MACE-MPA-0 (machine-learned potential) gives the In2Ga2AsSb3 (11-20) surface (No. 156) (4.4 Å thick) a surface energy of 0.31 J/m2. GGA-PBEsol gives the Ti2RhN (11-20) surface (No. 166) (7.3 Å thick) a surface energy of 2.48 J/m2. PET-OMat-S+D3(BJ) (machine-learned potential) predicts that the (100) surface of CdZnS2 (Pmn21) (7.9 Å film) has a surface energy of 0.52 J/m2. GGA-PBEsol gives the MgZrAg (110) surface (No. 129) (11.6 Å thick) a surface energy of 1.40 J/m2. GGA-PBEsol predicts that the (11-20) surface of Ti2PtNiAl2 (P-6m2) (4.3 Å film) has a surface energy of 2.00 J/m2. r²SCAN predicts that the In2Te (001) surface (No. 12) (12.4 Å thick) (remark: doubtful: it includes the strain energy of another functional's geometry) has a surface energy of -0.09 J/m2. r2SCAN+rVV10 gives the (110) surface of BeH2 (I-42d) (13.9 Å film) a surface energy of 1.04 J/m2. SOGGA predicts that the (100) surface of Ru3PtNi2 (Pmma) (7.4 Å film) (remark: doubtful: it includes the strain energy of another functional's geometry) has a surface energy of 2.95 J/m2. PET-OMAD-S (machine-learned potential) predicts that the (010) surface of Y2IrSi2 (C2/m) (8.3 Å film) has a surface energy of 1.69 J/m2. r²SCAN predicts that the LiO (11-20) surface (No. 187) (6.2 Å thick) has a surface energy of 1.02 J/m2. GGA-PBEsol gives the WRhPt (110) surface (No. 107) (7.8 Å thick) a surface energy of 3.01 J/m2. SG4 predicts that the WPd5Cu4 (110) surface (No. 123) (5.9 Å thick) (remark: doubtful: it includes the strain energy of another functional's geometry) has a surface energy of 2.11 J/m2.